{"formula": "θ-alumina", "case": "(100) surface, O-terminated, with AlO beneath, from the bulk band edges", "xc": "HSE06", "CBM depth below vacuum [eV]": 1.26, "experimental value": "Al2O3 (amorphous): electron affinity 3 eV"}
{"formula": "trirutile iron tellurate", "case": "(100) surface, terminated by 3 O, with Fe₂Te beneath", "xc": "r²SCAN+U", "offset of occupied surface levels above the VB edge [eV]": 0.32, "scalar surface stress ½ Tr f (positive if tensile) [N/m]": 1.1}